LiFeSi2O6 in C2/c was studied in r2SCAN+U, where its net magnetic moment μ equals 0.00 μB/atom.
tetragonal Mn2VF6 in P4_2/mnm, no. 136 was studied in r2SCAN+U, where its calculated band gap Eg equals 2.01 eV.
Within r2SCAN meta-GGA, tetragonal UIrPtAlSi in P4/nmm, no. 129 is found to have a ρ_calc of 12.85 g/cc, a cohesive energy of the solid of 6.32 eV atom⁻¹ and a density of states at the Fermi energy of 0.712 per eV per atom.
Within r2SCAN+rVV10, orthorhombic RbGa4As2 in Cmce, no. 64 is found to have a net magnetic moment μ of 0.00 μB/atom.